First-principles data

We ran r²SCAN on Zn<sub>5</sub>AgCa<sub>2</sub> [Cmcm] and found that its states at the Fermi level is 0.43 per eV per atom.

We ran r2SCAN+rVV10 on NpInCsSe<sub>3</sub> [P2<sub>1</sub>/m] and found that its volume is 34.2 Å³ per atom.